Simulation summary

hexagonal Pd7B3 (P63mc) was studied in r2SCAN meta-GGA, where its density of states at the Fermi level equals 0.35 per eV per atom. monoclinic ordered K0.5Li0.5LaBr4 (P2/m) was studied in r²SCAN+rVV10, where its electron effective mass along b equals 16 m0. orthorhombic silver tantalate was studied in GW (G0W0 from r²SCAN), where its calculated bandgap equals 3.51 eV. Within r²SCAN + SOC, C32H26O6 (P-1) is found to have a spin splitting ΔE_VB of 0.00 meV, a valence-band linear Rashba/Dresselhaus spin-splitting coefficient of 0.00 eV Å, a conduction-electron spin splitting of 0.00 meV and a spin-splitting coefficient α_CB of 0.00 eV Å. Within r2SCAN meta-GGA, tetragonal ordered Ba0.375Sr0.125Ca0.5 (I4/mmm) is found to have a minimum Ba–Ca interatomic distance of 4.16 Å and a minimum Sr–Ca interatomic distance of 4.16 Å. triclinic C20H10Cl6O2 (P-1) was studied in r²SCAN+rVV10, where its calculated bandgap equals 1.72 eV. orthorhombic CuGa3 (Immm) was studied in r2SCAN meta-GGA, where its ε_2 at 3 eV excluding the intraband (Drude) term equals 9.2 and its ε_2 at 5 eV excluding the intraband (Drude) term equals 4.2. monoclinic ordered La3PTe0.5S1.5 (C2/m) was studied in r²SCAN+rVV10, where its C46 equals -12.2 GPa. Within r2SCAN meta-GGA, KMg3In2 (Immm) is found to have a K 3p orbital occupancy per atom of 6.0, a K 3p-band center vs. E_F (occupied states) of -15.07 eV, an In 5s orbital occupancy per atom of 1.6, an In 5s-band center vs. E_F (occupied states) of -5.26 eV, an In 5p orbital occupancy per atom of 3.3 and an In 5p-band center vs. E_F (occupied states) of -1.64 eV. KLiZnP2O7 (Pmc21) was studied in r2SCAN meta-GGA, where its energy separation between the two highest valence bands equals 0.00 eV. hexagonal LaCeBr6 (P-6) was studied in r²SCAN+U, where its zz component of the La electric-field-gradient tensor in its principal axis system equals -4.34 ×10²¹ V/m², its La quadrupolar asymmetry parameter η_Q equals 0.00, its modulus of the lanthanum nuclear quadrupole coupling e²Qq/h equals 21.6 MHz and its frequency of the uppermost La NQR line equals 4.63 MHz. tetragonal Ca4ScPd5 (P4/mmm) was studied in r2SCAN meta-GGA, where its density of states at the Fermi level equals 0.41 per eV per atom. tetragonal ZrFe5Si3 (P4/mmm) was studied in r2SCAN meta-GGA, where its mean atomic volume equals 13.0 Å3/atom. baylissite (K2Mg(CO3)2·4H2O) was studied in r²SCAN+rVV10, where its B/G ratio equals 3.07, its longitudinal speed of sound equals 4.75 km/s, its v_t equals 2.26 km/s, its v_m equals 2.54 km/s, its Debye temperature equals 352 K and its glass limit of κ_lat equals 1.1 W/(m K). Within r2SCAN meta-GGA, orthorhombic Sc3GaN (Cmcm) is found to have a minimum Sc–N interatomic distance of 2.23 Å and a minimum Sc–Ga interatomic distance of 2.87 Å. Within r²SCAN+rVV10, triclinic C12H38CuO14S8 (P-1) is found to have a calculated bandgap of 1.29 eV. tetragonal In3Te (P4/mmm) was studied in r²SCAN+rVV10, where its bulk modulus B_0 equals 35 GPa. Within r2SCAN meta-GGA, rhombohedral Ca3Ni2 (R-3) is found to have an ε_2 at 3 eV excluding the intraband (Drude) term of 7.7 and an ε_2 at 5 eV excluding the intraband (Drude) term of 1.8. Within r²SCAN+rVV10, C14H10BrNO2 (Cc) is found to have a B/G ratio of 2.17, a longitudinal speed of sound of 3.38 km/s, a v_t of 1.81 km/s, a v_m of 2.02 km/s, a Debye temperature of 273 K and a glass limit of κ_lat of 0.80 W/(m K). Within r2SCAN meta-GGA, tetragonal IrAuIn4 (P4/mmm) is found to have a real part of the dielectric function at 633 nm of -7.8 and an imaginary part of the relative permittivity at 633 nm of 8.7. Within r2SCAN meta-GGA, monoclinic Y8Se3S4 (C2/m) is found to have a plasma energy of 2.81 eV, a Fermi velocity v_F (rms) of 3.98 ×10⁵ m/s, an interconnect figure of merit ρλ of 27.6 ×10⁻¹⁶ Ω m², an ω_p,min of 2.51 eV, an ω_p,max of 3.28 eV and a best-axis ρλ of 20.4 ×10⁻¹⁶ Ω m². triclinic CsPaCl14 (P1) was studied in HSE06 hybrid DFT, where its calculated smallest direct band-gap energy E_g,dir equals 2.64 eV, its calculated energy gap including spin-orbit interaction equals 2.64 eV and its calculated SOC-corrected minimum direct gap equals 2.64 eV. triclinic BaAu2SiSe3S (P1) was studied in r²SCAN+rVV10 shifted to the HSE06 gap, where its static refractive index n(0) equals 2.61, its clamped-ion dielectric permittivity ε(∞) equals 6.82, its RI at 589 nm equals 2.84, its zero-frequency electronic birefringence Δn(0) equals 0.180, its birefringence at a wavelength of 589 nm equals 0.215 and its direct-transition absorption onset at α = 1 × 10⁴ cm⁻¹ equals 2.58 eV. Within HSE06 hybrid DFT, cubic Ra2CrTaO6 (Fm-3m) is found to have a maximum magnitude of the atomic-sphere moment μ(Cr) of 2.52 μ_B. Sc4In2O (I4/mmm) was studied in r2SCAN meta-GGA, where its minimum Sc–O interatomic distance equals 2.16 Å and its minimum Sc–In interatomic distance equals 3.02 Å. Within r2SCAN meta-GGA, Li2LaAcF8 (I-4) is found to have a gap to the next-higher conduction band of 0.02 eV, a hole eff. mass of 8.3 m0, a m_dh* of 18 m0, a VB effective density of states at 300 K of 2e+21 per cm³ and an energy separation between the two highest valence bands of 0.00 eV. Within r²SCAN+rVV10, orthorhombic BaTm2S4 (Pnma) is found to have an electron effective mass along b of 0.28 m0, an effective mass of electrons along the crystallographic c axis of 0.61 m0 and an electron effective mass along a of 0.99 m0. Within r2SCAN meta-GGA, SrCu3Ga (Imma) is found to have a PDOS(E_F) of strontium 4d orbitals per eV per atom of Sr of 0.49, a PDOS(E_F) of copper 3d orbitals per eV per atom of Cu of 0.11, a PDOS(E_F) of gallium 4s orbitals per eV per atom of Ga of 0.036 and a PDOS(E_F) of gallium 4p orbitals per eV per atom of Ga of 0.84. tetragonal CrRuRh6 (P4/mmm) was studied in r2SCAN meta-GGA, where its modulus of the ruthenium nuclear quadrupole coupling e²Qq/h equals 23.5 MHz and its frequency of the uppermost Ru NQR line equals 7.04 MHz. Within r2SCAN meta-GGA, La3Cu2Zn (P4/mmm) is found to have a PDOS(E_F) of lanthanum 5d orbitals per eV per atom of La of 1.21, a PDOS(E_F) of lanthanum 4f orbitals per eV per atom of La of 0.12, a PDOS(E_F) of copper 3d orbitals per eV per atom of Cu of 0.13 and a PDOS(E_F) of zinc 3d orbitals per eV per atom of Zn of 0.028. Within r2SCAN meta-GGA, TiVGeC (P-6m2) is found to have a minimum V–C interatomic distance of 2.05 Å, a minimum Ti–C interatomic distance of 2.11 Å, a minimum V–Ge interatomic distance of 2.61 Å and a minimum Ti–Ge interatomic distance of 2.72 Å. Within r2SCAN meta-GGA, MgGeO3 (Pmma) is found to have a minimum Ge–O interatomic distance of 1.72 Å and a minimum Mg–O interatomic distance of 1.98 Å.